Computed values

We ran GGA-PBEsol on ordered Nb0.75Ta0.25Ru (space group P4/mmm) and found that its mean density of states in a window of roughly ±0.2 eV centred on E_F is 0.894 states/eV per atom, its G_VRH is 80.17 GPa, its Young's modulus E in the Hill approximation is 217.2 GPa, its C11 is 412.7 GPa, its C12 is 151.8 GPa and its C13 is 187.1 GPa.